First-principles data

a collision-limit estimate on CCSD(T)//PBE0-D3(BJ) predicts that the gas-phase reaction Si(CF3)(NMe2)3 → Si(CF3)(NMe2)2 + NMe2 (remark: not checked against measurements) has a log10 of an upper bound on the high-pressure rate constant in s⁻¹ at 200 °C of -25.9, a log10 of an upper bound on the high-pressure rate constant in s⁻¹ at 300 °C of -17.8 and a log10 of an upper bound on the high-pressure rate constant in s⁻¹ at 400 °C of -12.2.
a collision-limit estimate on ωB97M(2)//PBE0-D3(BJ) predicts that the gas-phase reaction [Y(SiH3)3]2 → 2 Y(SiH3)3 (remark: not checked against measurements) has a log10 of an upper bound on the high-pressure rate constant in s⁻¹ at 200 °C of -17.1, a log10 of an upper bound on the high-pressure rate constant in s⁻¹ at 300 °C of -10.1 and a log10 of an upper bound on the high-pressure rate constant in s⁻¹ at 400 °C of -5.3.
a collision-limit estimate on r2SCAN-D4//PBE0-D3(BJ) predicts that the gas-phase reaction In(dmp) → In + dmp (dmp: 3-dimethylaminopropyl) (remark: not checked against measurements; spin-orbit coupling is treated only roughly) has a log10 of an upper bound on the high-pressure rate constant in s⁻¹ at 200 °C of -7.6, a log10 of an upper bound on the high-pressure rate constant in s⁻¹ at 300 °C of -3.2 and a log10 of an upper bound on the high-pressure rate constant in s⁻¹ at 400 °C of -0.2.
a collision-limit estimate on r2SCAN-D4//PBE0-D3(BJ) gives the gas-phase reaction MoO(OEt)4 → MoO(OEt)3 + OEt (remark: not checked against measurements) a log10 of an upper bound on the high-pressure rate constant in s⁻¹ at 200 °C of -10.3, a log10 of an upper bound on the high-pressure rate constant in s⁻¹ at 300 °C of -4.7 and a log10 of an upper bound on the high-pressure rate constant in s⁻¹ at 400 °C of -0.8.
a collision-limit estimate on CCSD(T)//PBE0-D3(BJ) predicts that the gas-phase reaction BiH2(NiPr2) → BiH2 + NiPr2 (remark: not checked against measurements) has a log10 of an upper bound on the high-pressure rate constant in s⁻¹ at 200 °C of 1.3, a log10 of an upper bound on the high-pressure rate constant in s⁻¹ at 300 °C of 4.3 and a log10 of an upper bound on the high-pressure rate constant in s⁻¹ at 400 °C of 6.4.
a collision-limit estimate on ωB97M-V//PBE0-D3(BJ) gives the gas-phase reaction Si(CF3)Cl3 → SiCl3 + CF3 (remark: not checked against measurements) a log10 of an upper bound on the high-pressure rate constant in s⁻¹ at 200 °C of -20.1, a log10 of an upper bound on the high-pressure rate constant in s⁻¹ at 300 °C of -13.2 and a log10 of an upper bound on the high-pressure rate constant in s⁻¹ at 400 °C of -8.3.
a collision-limit estimate on ωB97M(2)//PBE0-D3(BJ) gives the gas-phase reaction Si(NiPr2)(OMe)3 → Si(OMe)3 + NiPr2 (remark: not checked against measurements) a log10 of an upper bound on the high-pressure rate constant in s⁻¹ at 200 °C of -26.3, a log10 of an upper bound on the high-pressure rate constant in s⁻¹ at 300 °C of -18.1 and a log10 of an upper bound on the high-pressure rate constant in s⁻¹ at 400 °C of -12.4.
a collision-limit estimate on ωB97M(2)//PBE0-D3(BJ) gives the gas-phase reaction W(O)H4 → W(O)H3 + H (remark: not checked against measurements) a log10 of an upper bound on the high-pressure rate constant in s⁻¹ at 200 °C of -13.0, a log10 of an upper bound on the high-pressure rate constant in s⁻¹ at 300 °C of -7.7 and a log10 of an upper bound on the high-pressure rate constant in s⁻¹ at 400 °C of -4.0.